| Compound | Space group | Case | Functional | Remark | Result |
|---|---|---|---|---|---|
| 4H-SiC | P63mc | O on C's site, on the hexagonal site of C, net spin 0 μB at charge +2 and 1 μB at charge +1 | DD-r²SCAN | such values missed their lab check | emission linewidth at 0 K for hole capture by the +1 charge state 0.39 eV |
| monoclinic hafnia | - | point defect Li_Hf, N↑ − N↓ equivalent to 1 μB at q = 0 and 0 μB at q = -1 | DD-r²SCAN | such values missed their lab check | emission FWHM at 0 K for electron capture in charge state 0 0.59 eV |
| β-silicon nitride | P63/m | V_N-Si_N, 3-fold Si-coordinated N site (mean distance 1.73 Å) and 3-fold Si-coordinated N site (mean distance 1.74 Å), total magnetic moment 1 μB for q = +3 and 0 μB for q = +2 | DD-r²SCAN | the pair isn't bound at some charges; such values missed their lab check | emission FWHM at 0 K for electron capture in charge state +3 0.55 eV |
| alpha-quartz silica | - | point defect C_i, N↑ − N↓ equivalent to 1 μB at q = +1 and 0 μB at q = 0 | HISS | one charge is never the lowest (negative U); the same atoms are lower as another defect; such values missed their lab check | emission FWHM at 0 K for electron capture in charge state +1 0.76 eV; emission linewidth at 0 K for hole capture by the 0 charge state 0.71 eV |
| monoclinic ZrO2 | P21/c | Rh on Zr's site, net spin 1 μB at charge 0 and 0 μB at charge -1 | hybrid DFT (HSE06) | such values missed their lab check | emission FWHM at 0 K for electron capture in charge state 0 0.55 eV |
| wurtzite AlN | P63mc | Zr on Al's site, net spin 0 μB at charge +1 and 1 μB at charge 0 | HISS | such values missed their lab check | emission FWHM at 0 K for electron capture in charge state +1 0.51 eV; emission linewidth at 0 K for hole capture by the 0 charge state 0.53 eV |
| IGZO | P2/m | point defect V_Ga, cation-ordered cell, M = 1 μB at charge -2, M = 0 μB at charge -3 | DFT (r2SCAN) | one charge is never the lowest (negative U); the same atoms are lower as another defect; less sure for a partly filled level; such values missed their lab check | emission linewidth at 0 K for hole capture by the -3 charge state 0.34 eV |
| alpha-gallium nitride | - | point defect Re_Ga, N↑ − N↓ equivalent to 1 μB at q = +3 and 2 μB at q = +2 | DD-r²SCAN | such values missed their lab check | emission FWHM at 0 K for electron capture in charge state +3 0.46 eV |
| diamond cubic silicon | - | H_i-Se_Si, N↑ − N↓ equivalent to 0 μB at q = +1 and 1 μB at q = 0 | DFT (r2SCAN) | depends on the cell's size; such values missed their lab check | emission linewidth at 0 K for hole capture by the 0 charge state 0.06 eV |
| α-Al2O3 | R-3c | interstitial Ir, net spin 0 μB at charge +1 and 1 μB at charge 0 | DFT (r2SCAN) | one charge is never the lowest (negative U); such values missed their lab check | emission linewidth at 0 K for hole capture by the 0 charge state 0.64 eV |
| beta-Ga2O3 | C2/m | Ag on Ga's site, on the Ga site with 6 O neighbours at a mean 2.00 Å, net spin 1 μB at charge +1 and 2 μB at charge 0 | DD-r²SCAN | such values missed their lab check | emission FWHM at 0 K for electron capture in charge state +1 0.59 eV |
| hafnium silicate | I41/amd | point defect V_Si, spin state with total moment 1 μB for defect charge -1 and 2 μB for defect charge -2, metastable form of the defect at charge -2 | DD-r²SCAN | one charge is never the lowest (negative U); such values missed their lab check | emission FWHM at 0 K for electron capture in charge state -1 0.49 eV; emission linewidth at 0 K for hole capture by the -2 charge state 0.53 eV |
| C | Fd-3m | Ga on C's site, net spin 1 μB at charge 0 and 0 μB at charge -1 | DD-r²SCAN | such values missed their lab check | emission FWHM at 0 K for electron capture in charge state 0 0.36 eV; emission linewidth at 0 K for hole capture by the -1 charge state 0.31 eV |
| zinc-blende Si0.5Ge0.5 | F-43m | point defect V_Si, ordered alloy, total magnetic moment 3 μB for q = -1 and 2 μB for q = -2 | DFT (r2SCAN) | the spin is unsure; such values missed their lab check | emission FWHM at 0 K for electron capture in charge state -1 0.06 eV; emission linewidth at 0 K for hole capture by the -2 charge state 0.09 eV |